Computed values

r²SCAN+rVV10 gives Zn substituting for Cu in Cu2CoSnSe4 (space group I-42m) (1 in 8) a substitution energy of -0.46 eV.